- Ga3AlSb4 (space group #9): PBE+D3(BJ) E − E(Cm order, 42% unlike pairs) -0.005 meV/atom
- MgZn3O4 (space group #8), Cm site ordering, fraction of unlike pairs = 46%: rigid-ion Morse (force field) E − E(Cm order, 42% unlike pairs) -0.312 meV/atom
- In4AsP3 (space group Pm): PBEsol (remark: doubtful: it includes the strain energy of another functional's geometry) E − E(Cm order, 42% unlike pairs) -0.857 meV/atom
- Nb3AsP2 (space group Cm), Cm order with 50% unlike pairs: PBE E − E(Cm order, 42% unlike pairs) -1.273 meV/atom
- AlGa3As4 (space group #9): PET-OMAD-S (machine-learned potential) E − E(Cm order, 42% unlike pairs) -0.017 meV/atom
- InGa3As4 (space group #8), Cm site ordering, fraction of unlike pairs = 46%: SevenNet-0+D3(BJ) (machine-learned potential) E − E(Cm order, 42% unlike pairs) -2.917 meV/atom
- ScAl3N4 (space group #9): PBE E − E(Cm order, 42% unlike pairs) -8.203 meV/atom
- SnSi3Ge4 (space group #8), Cm site ordering, fraction of unlike pairs = 46%: HSE06 (remark: doubtful: it includes the strain energy of another functional's geometry) E − E(Cm order, 42% unlike pairs) -7.157 meV/atom
- Cd4SeTe3 (space group #8), Cm site ordering, fraction of unlike pairs = 46%: bond-order (force field) E − E(Cm order, 42% unlike pairs) -2.217 meV/atom
- In3AlAs4 (space group #8), Cm site ordering, fraction of unlike pairs = 46%: PET-OMat-S (machine-learned potential) E − E(Cm order, 42% unlike pairs) -3.489 meV/atom
- BeZn3Te4 (space group Cm), Cm order with 46% unlike pairs: PBEsol (remark: doubtful: it includes the strain energy of another functional's geometry) E − E(Cm order, 42% unlike pairs) -2.595 meV/atom
- In3AlSb4 (space group #8), Cm site ordering, fraction of unlike pairs = 33%: r²SCAN E − E(Cm order, 42% unlike pairs) 0.666 meV/atom
- In3GaN4 (space group #9): GFN1-xTB (tight binding) E − E(Cm order, 42% unlike pairs) -2.670 meV/atom
- Zn4SSe3 (space group #8), Cm site ordering, fraction of unlike pairs = 46%: PBE+D3(BJ) (remark: doubtful: it includes the strain energy of another functional's geometry) E − E(Cm order, 42% unlike pairs) -0.753 meV/atom